DFT results

SevenNet-0 (machine-learned potential) predicts that AlBiScLaO$_6$ (R3, rhombohedral) (remark: doubtful: the cell and its end members may not have kept one structure) has an energy relative to the composition-weighted average of Sc$_2$BiAlO$_6$ and La$_2$BiAlO$_6$ in their R3 forms of 48.61 meV per atom.